First-principles data

formula	symmetry	system	method	remark	optical absorption edge taken at α = 1 μm⁻¹ [eV]
AlOI	Pca21	gap: G0W0, wavelength: 230, thickness: 500	r²SCAN+rVV10 with independent particles and G0W0's gap, where absorption reaches 1 per μm	-	4.59
cadmium thiogallate (CdGa₂S₄)	-	-	r²SCAN with independent particles and r²SCAN's gap, where absorption reaches 1 per μm	-	2.76
antifluorite magnesium silicide	-	-	r²SCAN with independent particles and G0W0's gap, where absorption reaches 1 per μm	by direct transitions alone, 1.90 eV above the indirect gap	2.68
ordered Ba₂NBr₀.₈Cl₀.₂	R-3m	-	r²SCAN+rVV10 with independent particles and HSE06's gap, where absorption reaches 1 per μm	0.49 eV above the gap	2.39